According to r²SCAN, the titanium chromium manganese germanide Ti3Cr2MnGe3 (Amm2) has a heat of formation of -0.48 eV atom⁻¹.

According to r2SCAN+rVV10, GeSb2Se7 (P-1) has a volume per atom of 27.0 Å³/atom.

At the AFQMC on cohesion (against r2SCAN+rVV10) level, the silver gold sulfide AgAuS (P21/m) shows a change in cohesive energy on going from DFT to auxiliary-field QMC of -0.22 eV atom⁻¹.

According to r2SCAN+rVV10, Sc2Au3P4 (Cm) has a net magnetic moment μ of 0.00 μB per atom.

According to r2SCAN+U, the copper titanium oxide CuTiO2 (Pmma) has a volume per atom of 11.8 Å³/atom.

At the r2SCAN+U level, the zinc iron indium oxide ZnFeInO4 (P4122) shows a largest atomic magnetic moment of 4.02 μ_B, a volume magnetization μ0M of 0.00 T and a ferromagnetic stabilization energy relative to the lowest competing magnetic order of -6 meV per magnetic atom.

At the r²SCAN level, Ti2NbAl2 (Pmn21) shows a density of 4.89 g/cm³, a formation energy with respect to competing phases of 23 meV atom⁻¹, a cohesion energy of 4.98 eV atom⁻¹ and a DOS at the Fermi level of 0.49 per eV per atom.

At the r²SCAN level, the ordered Mg0.25Zn0.75O (211) surface (Pm-3m) shows a surface energy of 1.43 J/m2.